compound	case	method	IP [eV]
CsCNS	film with its surfaces parallel to the (100) planes, about 8 Å thick, with Te for the outermost S	GGA-PBE	5.14